First-principles data

Task: estimate the HSE06@PBE result for a free-standing 2D crystal of BN.
Answer: calculated direct gap Eg,dir 6.173 eV

Q: What does r²SCAN give for Zn6MgO7 in C2/m, no. 12 (+1.2% strain applied along the [010] axis)?
A: The CBM effective mass is 0.23 m_0.

Task: estimate the LDA result for NiScAs in F-43m, no. 216.
Answer: CBM effective mass 1.02 m_0

Task: estimate the PBEsol result for BiGaPt2Mn2 in R3m, no. 160 (ferromagnetic order).
Answer: volume per atom 19.0 Å³/atom

Q: What does MACE-MPA-0 (machine-learned potential) give for Hf3Nb3C4 in P3m1?
A: The ΔHf is -0.59 eV atom⁻¹.

Q: What does PBE give for Nb in Im-3m, no. 229?
A: The density of states within about 0.2 eV of the Fermi energy is 1.543 states/eV per atom, the average vF is 5.509 10⁵ m/s, the GH is 26.03 GPa, the Young's modulus (Voigt–Reuss–Hill average) is 74.29 GPa, the elastic stiffness constant C11 is 241.5 GPa and the elastic stiffness constant C12 is 133.3 GPa.
In experiments on it, the shear modulus is 37.2 GPa (293 K), the Young's modulus is 103 GPa (bcc, 298 K), the C11 is 247 GPa (bcc) and the C12 is 132 GPa (single crystal, 298 K).

Task: estimate the PBEsol result for ordered CuSe0.5Te0.5 in P-6m2, no. 187.
Answer: density of states within about 0.2 eV of the Fermi energy 0.541 states/eV per atom and average vF 6.849 10⁵ m/s

Q: What does HSE03 give for a free-standing 2D crystal of WNbTe3S (remark: doubtful: this k-mesh is coarse for a metal)?
A: The work function φ is 5.13 eV.

Q: What does mBJ give for rhombohedral AlLaO3 in R-3c, no. 167 (+1% (11-20) biaxial strain)?
A: The hole effective mass mh* harmonically averaged over directions is 1.528 m_0.

Q: What does GW (G0W0@PBE) give for SrTi2GeO6 in P4/mmm (at 6 GPa)?
A: The calculated energy gap is 3.40 eV.

Q: What does PET-OMat-S (machine-learned potential) give for ordered In0.125Al0.875N in P4/mmm, no. 123?
A: The volume per atom is 9.1 Å³/atom.

Task: estimate the PBEsol result for ordered Hf0.25Ti0.75O2 in Cmmm, no. 65 (remark: without LO-TO splitting).
Answer: highest-frequency Γ mode without LO–TO splitting 799 cm^-1